At the DFT (r2SCAN) level, InNa2SbI5Br [P1, No. 1] (remark: doubtful) shows an electron effective mass of 0.68 m_e.
At the SevenNet-l3i5 (machine-learned potential) level, Li3LaAs2 [P-3m1] (remark: without LO-TO splitting) shows a highest Γ-point phonon frequency of 352 cm-1.
According to PET-MAD-S 1.6 (machine-learned potential), InSe [F-43m] (remark: doubtful: it includes the strain energy of another functional's geometry) has a ΔE (vs. R3m phase) of 372.2 meV/atom.
According to SevenNet-0 (machine-learned potential), Al3Zn [I4/mmm, No. 139] has a heat of formation of 0.0 eV atom⁻¹.
According to HSE06+D3(BJ), Ga4SeS3 [Cm] has a heat of formation of -0.8 eV atom⁻¹.
At the DFT (r2SCAN) level, AlGaCuZn [Cmme, No. 67] shows a DOS near EF (about ±0.2 eV) of 0.300 states/eV per atom.
At the vdW-DF3-opt2 level, CuRuZrSc [P4mm, No. 99] shows a DOS near EF (about ±0.2 eV) of 0.807 states/eV per atom.
According to DFT (r2SCAN), InSrAs [P3m1, No. 156] has a lowest zone-centre optic mode frequency (negative when imaginary) of 102.6 cm-1, a mean κ_lat (T = 300 K) of 3.772 W/mK, an in-plane (⊥ c) lattice thermal conductivity at 300 K of 4.036 W/mK, a c-axis component of the lattice thermal conductivity tensor at 300 K of 3.245 W/mK and a directionally averaged lattice thermal conductivity at 300 K without isotope scattering of 3.777 W/mK.